crystal  case  method  remark  log k (base 10, s⁻¹), 1100 °C  log k (base 10, s⁻¹), 1350 °C  log k (base 10, s⁻¹), 1600 °C
otherwise H-passivated 4H-SiC(0001) surface with bilayer-high steps  reaction CH3* + H* → CH4(g) (recombinative desorption) at an atom of a step's edge and the lower terrace's nearest (C-CH3 and Si-H), 2.62 nm² cell  transition-state theory on RPBE//r2SCAN+rVV10  r2SCAN+rVV10 missed its lab check on barriers; a state with two lone dangling bonds may have a lower, spin-polarized form  5.1  6.8  8.1